Relaxed structures from a DFT study of the gas-phase addition RuOF4 + SiH4 → RuH(SiH3O)F4

They can include metastable forms and fragments. Learned potentials proposed many of the starting structures.

A free molecule (4 F, 4 H, 1 O, 1 Ru and 1 Si atoms, triplet), relaxed in ωB97X-D3(BJ):
11
pbc="F F F"
Ru 0.413 0.691 1.208
F -0.163 -0.004 2.783
F -1.231 1.486 0.937
F 0.964 1.342 -0.417
F 2.037 -0.151 1.416
H 0.95 1.954 1.916
O -0.396 -1.126 0.015
Si -0.641 -1.048 -1.655
H -1.566 -2.126 -2.066
H -1.122 0.295 -2.04
H 0.756 -1.313 -2.096
